First-principles data

Σ49 (853)[-111] symmetric tilt grain boundary in bcc W; r2SCAN; d_min(W-W) 2.52 Å